Calculated properties

chalcopyrite silver aluminum telluride, +1.5% (001) biaxial strain | HSE06@PBE | theoretical smallest valence-to-conduction band gap at the same k-point 1.802 eV [lab value: unstrained AgAlTe2 (chalcopyrite, I-42d): band gap 2.27 eV (300 K)]
monoclinic AuGaS2 (space group C2/m) | GGA-PBE | density 7.445 g/cc | average nearest-neighbor distance 2.513 angstrom | lattice constant a 6.401 angstrom | unit-cell parameter b 3.628 angstrom | c-axis lattice parameter 7.091 angstrom | β (conventional cell) 116.4 °